Computed values

1. Rh(CH2CHCH2)(CO)2/O3 thermal ALD process for Rh on Rh(100), doses: 10 Pa for 2 s then 100 Pa for 10 s, with 5 s purges: a mean-field microkinetic model on rev-vdW-DF2 (worse than guessing on published processes) (remark: this model missed its lab check; the model has no sink for the precursor's carbon, so any that stays limits growth; saturation is unsure, as dense layers rebuild the surface; the precursor may go on decomposing, so the real window may end far lower; the film may be impure) T_min of the ALD window (scan range 50–400 °C) 50 °C
2. Ni(acac)2-based thermal ALD of nickel on nickel (111) with H2O as the reactant gas, doses: 10 Pa for 2 s then 100 Pa for 10 s, with 5 s purges, acac: acetylacetonate: a mean-field microkinetic model on r2SCAN+rVV10//rev-vdW-DF2 (worse than guessing on published processes) (remark: this model missed its lab check; the model has no sink for the precursor's carbon, so any that stays limits growth) T_min of the ALD window (scan range 50–400 °C) 250 °C